According to rev-vdW-DF2, W4S3Se5 (P3m1) (+2% biaxial strain in the (0001) plane) has a direction-averaged hole mass m_h (harmonic mean) of 0.733 mₑ, a ΔE vs. the undeformed cell of 11.43 meV/atom and a direction-averaged in-plane stress σ_ip (positive for tension) of 4.626 GPa. At the HSE06@PBE level, a nanosheet of GeBi2Te4 shows an E_vac − E_CBM of 3.93 eV. According to HSE06@PBE, K2HI (P4/mmm) (under 1 GPa pressure) has a theoretical VBM–CBM gap of 3.46 eV. According to PBEsol, CaPd5Se (P4/mmm) has a DOS within ~0.2 eV of E_F of 0.360 states/eV per atom. According to PBEsol, Zr2HfN3 (P-3m1) (+2.4% [11-20] uniaxial strain, lateral dimensions fixed) has a DOS within ~0.4 eV of E_F of 0.326 states/eV per atom, a ΔE vs. the undeformed cell of 9.391 meV/atom and an axial stress under uniaxial loading (tensile positive) of 10.79 GPa. According to PBEsol, Cu2O (Pn-3m) (+1.5% biaxial strain in (001), no Poisson relaxation) has a ΔE vs. the undeformed cell of 4.147 meV/atom and a direction-averaged in-plane stress σ_ip (positive for tension) of 3.704 GPa. At the PBE level, TaNbBi2 (Cm) shows a formation energy of 0.44 eV per atom. At the Tersoff (force field) level, Ge5Si9 (R3m) shows a bulk modulus K of 89 GPa. As measured, MgS (Fm-3m) has a formation enthalpy of -346 kJ/mol (298.15 K). At the PBEsol+D3(BJ) level, MgS (P63mc) (remark: doubtful: it includes the strain energy of another functional's geometry) shows a formation energy of -1.49 eV per atom. At the PBE0 level, SnTiS4 (P3m1) (under 1.5 GPa pressure) shows a theoretical lowest direct bandgap of 1.873 eV. According to mBJ, InGa2N3 (R3) (+0.8% axial strain in the [0001] direction) has a direction-averaged hole mass m_h (harmonic mean) of 0.524 mₑ. According to LDA, SnSi5 (Imm2) (at 2 GPa) has a V/N of 21.4 Å³ per atom.